Compound & Space group & Method & Calculated band gap with SOC [eV] \\
\hline
orthorhombic B4ThV & Cmmm & DFT (r2SCAN) & 0.00 \\